DFT results

Cs4CuGaTe4 (I222) / r²SCAN+rVV10 / ΔH_f: -0.97 eV/atom
Si4CN4 (#33), spin-unpolarized / DFT-r2SCAN / ΔH_f: -1.01 eV/atom
Mn2ZnSiS5 (#4) / r²SCAN+rVV10 / ΔH_f: -0.93 eV/atom
VAl2Cd4Li5S12 (#81) / DFT-r2SCAN / ΔH_f: -1.14 eV/atom
MoFeCsO5 (#62) / DFT-r2SCAN / ΔH_f: -2.04 eV/atom
Mn2Mo3C (#213) / DFT-r2SCAN / ΔH_f: -0.03 eV/atom
LaAl4Si3 (P-3) / DFT-r2SCAN / ΔH_f: -0.21 eV/atom
Te2Se2O3 (#1) / r²SCAN+rVV10 / ΔH_f: -0.69 eV/atom